Simulation summary

| Crystal | Symmetry | Case | Theory | Refractive index at 800 nm, if that lies below the direct gap | Birefringence at 800 nm, if that lies below the direct gap |
|---|---|---|---|---|---|
| LuScW2N6 (lutetium scandium tungsten nitride) | Pc | gap: HSE06, wavelength: 800, thickness: 500 | r2SCAN+rVV10 with independent particles and HSE06's gap, at 800 nm | 3.63 | 0.200 |